Simulation summary

At the r2SCAN meta-GGA level, V2Pd2C (space group R-3m) shows a near-Fermi-level density of states (DOS, window half-width ≈ 0.2 eV) of 0.975 states/eV per atom. At the DFT (PBEsol) level, the (11-20) Ga$_3$AlAs$_4$ surface (space group P3m1, No. 156) (6.0 Å thick) shows an electron affinity (EA) of 4.55 eV. According to HSE06 hybrid DFT, the (001) SrH$_4$N$_2$ surface (space group I4$_1$/amd, No. 141) (8.2 Å thick) has a valence band maximum below the vacuum level of 4.77 eV. At the PET-MAD-S 1.6 (machine-learned potential) level, NiAs-type nickel polonide shows a frequency of the lowest Γ-point optical mode (negative values denote imaginary frequencies) of 95.77 1/cm. At the r2SCAN meta-GGA level, Br substituting for Te (3-fold site) in Sb4Te3 (space group R-3m) (1 in 12) shows a cell parameter a of 4.338 Å, a unit cell dimension c of 42.82 Å, a ⟨d$_{NN}$⟩ (dopant site, 3-fold coordination) of 3.095 Å and a relative change in volume per atom of -0.350 %. According to DFT (PBEsol), Rb$_2$PoBr$_6$ (space group Fm-3m, No. 225) has an average ε$_∞$ of 4.066, a zero-frequency electronic refractive index (directional average) of 2.017 and a birefringence (n$_e$ − n$_o$) of 0.000. At the N12-SX level, the (100) ScBiO$_3$ surface (space group Pnma, No. 62) (8.8 Å thick) shows a theoretical energy gap of 3.29 eV. According to r2SCAN meta-GGA, a (100) film of InP (about 14 Å thick, with As for the outermost P) has an electron affinity (EA) of 3.91 eV. According to HSE12, ScRhAu$_2$ (space group I-4m2, No. 119) has a near-Fermi-level density of states (DOS, window half-width ≈ 0.4 eV) of 0.301 states/eV per atom. At the r2SCAN+D3(BJ) level, InGa5Te4S2 (space group Cm) shows an average layer-to-layer distance of 7.570 Å. According to r2SCAN meta-GGA, Ni$_6$AgBi (space group P4/mmm, No. 123) has a formation energy from the elements of 0.26 eV atom⁻¹. According to r2SCAN meta-GGA, the (11-20) YRh$_2$PdGa$_4$ surface (space group R-3m, No. 166) (4.2 Å thick) has a theoretical energy gap of 0.00 eV.